Simulation summary

Calculations on LiMnVO4 (Cmcm) (temperature: 300, grain: 50, mass of: Li, mass: 63.5) with Boltzmann equation in PET-OMat, on a structure that the potential relaxed and DFT didn't, with Li's mass set to 63.5 yield an orientationally averaged lattice thermal conductivity κ_lat with boundary scattering in 50 nm grains and one element's mass modified (ML potential, BTE, T = 300 K) of 1.96 W/m-K.